Compound; System; Functional; Remark; Result
F_O in low-density a-InGaZnO₄ (5.24 g/cm³); O position with first-shell Ga at 1.81, 1.85 Å and Zn at 2.01 Å in the undefected host, E_F at the CB minimum, (1/2)F₂ and (1/2)O₂ as energy references; DFT-HSE06; "a learned potential made the glass; not checked against measurements; one site in one model; may include the glass's own relaxation"; energy of formation for charge state +1 -0.24 eV
fluorine substituting for oxygen in amorphous indium gallium zinc oxide (In:Ga:Zn = 1:3:2); O position with first-shell Ga at 1.82, 1.83 Å and Zn at 1.99 Å in the undefected host, E_F at the CB minimum, (1/2)F₂ and (1/2)O₂ as energy references; DFT-r2SCAN; "a learned potential made the glass; not checked against measurements; one site in one model; the ion has left its site, so it's more like an interstitial near a neutral vacancy"; energy of formation for charge state -1 0.65 eV
Al/Sc-terminated Al₃Sc(111) with adsorbed CH₂CHC; -; r²SCAN+rVV10//rev-vdW-DF2; the same calculation in rev-vdW-DF2 missed its lab check; formation energy ΔE_f with respect to gaseous CH₄ and H₂ 3.76 eV
nitrogen substituting for oxygen in amorphous indium gallium zinc oxide (In:Ga:Zn = 1:2:1); O site, d(Ga–O) = 1.82, 1.85, 2.09 Å in the defect-free cell, E_F = E_CBM, chemical potentials from ½N₂ and ½O₂; DFT-HSE06; "a learned potential made the glass; not checked against measurements, and a related check on crystals missed; a single hole may be bound too weakly; one site in one model; includes a lasting rearrangement of the glass"; energy of formation for charge state 0 4.36 eV
MoO/MoSi₂(112) adsorption system (tetragonal phase, Si-terminated, 16.9 Si/nm² preadsorbed); supercell area of 1.24 nm²; RPBE//rev-vdW-DF2; "the same calculation in rev-vdW-DF2 missed its lab check on clean surfaces; the surface itself rearranges; the layer rearranges into a lower form than its reference; the layer has a lower arrangement that the search missed"; "formation energy w.r.t. Mo(s) + H₂O(g) + H₂(g) -0.12 eV; shift in adsorption energy vs. the clean surface (positive if weaker) 0.43 eV"
F interstitial in 2:2:1 (In:Ga:Zn) amorphous In-Ga-Zn oxide; fluoride site in the -1 state, cation–F distances 2.19 Å (In), 2.21 Å (Ga), 2.21 Å (In), E_F at the CB edge, vs. ½F₂; DFT-HSE06; "a learned potential made the glass; not checked against measurements; one site in one model"; energy of formation for charge state -1 -3.02 eV
Mo(111) with adsorbed MoCl; -; r²SCAN+rVV10//rev-vdW-DF2; the same calculation in rev-vdW-DF2 missed its lab check; formation energy w.r.t. Mo(s) + HCl(g) + H₂(g) -2.24 eV
one Cl atom replacing one O atom in amorphous Ga-Zn oxide (Ga:Zn atomic ratio 1:5); O position with first-shell Ga at 1.80, 1.82 Å and Zn at 1.96 Å in the undefected host, E_F at the CB minimum, (1/2)Cl₂ and (1/2)O₂ as energy references; DFT-HSE06; "a learned potential made the glass; not checked against measurements; one site in one model; the ion has left its site, so it's more like an interstitial near a neutral vacancy; includes a lasting rearrangement of the glass"; energy of formation for charge state -1 2.70 eV
cyclo[C(CC)CHCH(O)CHCH] adsorbed on Ru(10-11); -; RPBE//rev-vdW-DF2; the same calculation in rev-vdW-DF2 missed its lab check; ΔE_f (vs. CH₄(g), H₂O(g), H₂(g)) 9.56 eV
fluorine interstitial (F_i) in amorphous In₂O₃; mean over sites, Fermi level at the conduction band minimum, against ½F₂; DFT-r2SCAN; "a learned potential made the glass; not checked against measurements"; energy of formation for charge state -1 -2.85 eV
C₂H₅ adsorbed at the Si-terminated (011) face of MnP-structured RhSi, with axes b < a < c; -; rev-vdW-DF2; this method missed its lab check; formation energy ΔE_f with respect to gaseous CH₄ and H₂ 0.44 eV
Cu(111) with adsorbed Al(CH₃)₃I; -; rev-vdW-DF2; "this method missed its lab check; an adsorbate has partly split"; formation energy relative to Al(s), CH₄(g), HI(g) and H₂(g) -0.22 eV
Mo(NH)(PF3)4 adsorbed on Mo/N-terminated β-Mo2N(001); -; r²SCAN+rVV10//rev-vdW-DF2; "the same calculation in rev-vdW-DF2 missed its lab check; some starts fell apart, so it may be short-lived"; reaction energy of formation from solid molybdenum and the gases HF, PH₃, NH₃ and H₂ -11.31 eV
Hf/N-terminated HfN(100) with adsorbed Hf(HCl)(NH)Cl₂; -; optB88-vdW//rev-vdW-DF2; the same calculation in rev-vdW-DF2 missed its lab check; formation energy relative to Hf(s), HCl(g), NH₃(g) and H₂(g) -6.71 eV
interstitial F in amorphous In-Ga-Zn oxide (In:Ga:Zn = 3:1:1); at a site where it rests at charge -1 as a fluoride ion, with F bonded to In at 2.23 Å, In at 2.35 Å, In at 2.52 Å, Fermi level at the conduction band minimum, against ½F2; HISS; "a learned potential made the glass; not checked against measurements; one site in one model"; energy of formation for charge state -1 -3.64 eV
fluorine interstitial (F_i) in amorphous In-Zn oxide with In:Zn = 1:5; fluoride site at q = -1, F–In bond lengths 2.13 and 2.38 Å, Fermi level at the CBM, referenced to ½F₂; HISS; "a learned potential made the glass; not checked against measurements; one site in one model"; energy of formation for charge state -1 -4.03 eV
N/Ti-terminated TiN(100) with adsorbed Ti(NH)Cl₄; -; optB88-vdW//rev-vdW-DF2; the same calculation in rev-vdW-DF2 missed its lab check; formation energy relative to Ti(s), HCl(g), NH₃(g) and H₂(g) -8.89 eV
vacant Si site near the boundary between SiO₂ and a Si(110) substrate; Si side of interface 1, depth 6.7 Å, site with 4 Si neighbors, E_F = E_VBM of Si, Si reference; DFT-HSE06; "one site in one model; not checked against measurements"; "formation energy for a defect charge of +1 3.95 eV; formation energy for a defect charge of 0 4.14 eV; formation energy for a defect charge of -1 4.81 eV"
doubly H-occupied O vacancy in amorphous indium gallium zinc oxide (In:Ga:Zn = 2:1:2); site mean, E_F set to the CBM, μ values = ½E(O₂) and ½E(H₂); HSE06 (relaxed in HSE06); "a learned potential made the glass; not checked against measurements"; energy of formation for charge state 0 3.86 eV
oxygen interstitial near the heterointerface of an amorphous HfO₂ film on amorphous In₃GaZn₂O₈; 1.8 Å into the amorphous In3GaZn2O8 from interface 1, bonded to 1 Hf + 1 O at charge +2, bonded to 1 Hf + 2 Zn at charge -2, Fermi level at the VBM of amorphous In3GaZn2O8, against O2 molecules; DFT-HSE06; "one site in one model; its depth differs with its charge; not checked against measurements"; "formation energy for a defect charge of +2 -0.28 eV; formation energy for a defect charge of +1 0.27 eV; formation energy for a defect charge of -1 2.78 eV; formation energy for a defect charge of -2 4.02 eV"
Co/Si-terminated CoSi(100) with adsorbed CH₃CH(CH₂)NC(CH₃)NCH(CH₃)CH₃; -; RPBE//rev-vdW-DF2; the same calculation in rev-vdW-DF2 missed its lab check; ΔE_f (vs. CH₄(g), NH₃(g), H₂(g)) 8.33 eV
Mo(cyclo[CCHCHCHCHCH]) adsorbed on Si-terminated Mo5Si3(110); -; RPBE//rev-vdW-DF2; the same calculation in rev-vdW-DF2 missed its lab check; formation energy w.r.t. Mo(s) + CH₄(g) + H₂(g) 8.01 eV
cyclo[CCHCHCHCHCH] adsorbed on Si-terminated C54-TiSi2(111); -; optB88-vdW//rev-vdW-DF2; the same calculation in rev-vdW-DF2 missed its lab check; formation energy ΔE_f with respect to gaseous CH₄ and H₂ 6.03 eV
NH₂NH* on F-precovered Ir(111), 13.6 F nm⁻²; supercell area of 1.03 nm²; rev-vdW-DF2; this method missed its lab check on clean surfaces; "formation energy ΔE_f with respect to gaseous NH₃ and H₂ -0.96 eV; shift in adsorption energy vs. the clean surface (positive if weaker) -1.30 eV"